First-principles data

compound & space group & system & measured & functional & remark & result \\
\hline
CuInSTe & R3m, rhombohedral & - & - & rSCAN & - & average DOS within approximately ±0.2 eV of the Fermi level 0.235 states/eV per atom; Fermi-surface average of v$_{F}$ 3.592 10⁵ m/s \\
beta-lutetium orthoborate & - & - & a = 4.915, c = 16.212 Å (calcite) & DFT-PBEsol & - & a-axis length 4.921 angstrom; unit cell dimension c 16.08 angstrom \\
In2SeS & P3m1 & sheet, 3 layers & - & PBE+D3(BJ) & - & mean nearest-neighbour distance 2.599 angstrom; vertical distance between the top and bottom atoms 21.73 angstrom; mean interlayer spacing ⟨d⟩ 8.272 angstrom \\
Mg$_{3}$Zn$_{2}$HgO$_{6}$ & C2, monoclinic & (100) surface, 4.9 Å slab & - & DFT-PBE & - & calculated smallest valence-to-conduction band gap at the same k-point 1.659 eV \\
rock salt zirconium(III) nitride & Fm$\bar{3}$m, cubic & (001) surface, 11.4 Å slab & - & MACE-MPA-0 (machine-learned potential) & - & specific surface energy 1.40 J/m^2 \\
AuGaGeTe$_{4}$ & I$\bar{4}$, tetragonal & - & - & MACE-MPA-0 (machine-learned potential) & - & bulk elastic modulus 27 GPa \\
InCu2Sb & P-6m2 & (11-20) surface, 8.4 Å film & - & PET-OMat-S (machine-learned potential) & - & specific surface energy 0.77 J/m^2 \\
Al$_{3}$NPAs & P3m1, trigonal & (11$\bar{2}$0) surface, 7.3 Å slab & - & WC & doubtful: it includes the strain energy of another functional's geometry & specific surface energy 0.42 J/m^2 \\
ScGaN$_{2}$ & P3m1, trigonal & - & - & PBE0 & - & calculated band gap 4.02 eV \\
MgZnO$_{2}$ & P3m1, trigonal & (11$\bar{2}$0) surface, 9.9 Å slab & - & DFT-PBE & - & CBM depth below vacuum 3.68 eV \\
MoN & P3m1 & neutral Mo vacancy, 36-atom cell, Mo-rich & - & DFT (LDA) & doubtful: it includes the strain energy of another functional's geometry & ΔE$_{f}$ -0.27 eV \\
NbVAsP & Imm2, orthorhombic & - & - & DFT-PBE & - & formation energy from the elements -0.71 eV/atom \\